First-principles data

Crystal  Symmetry  Case  Method  Lattice constant a [Å]  Lattice constant c [Å]  Density [g/cm³]  Mean distance to the nearest neighbour [Å]  Shortest distance from V to its first shell of neighbours [Å]  Longest distance from V to its first shell of neighbours [Å]
AlVO$_3$  R32  +3% [11$\bar{2}$0] uniaxial strain  GGA-PBEsol  4.917  13.09  4.489  1.914  1.952  2.083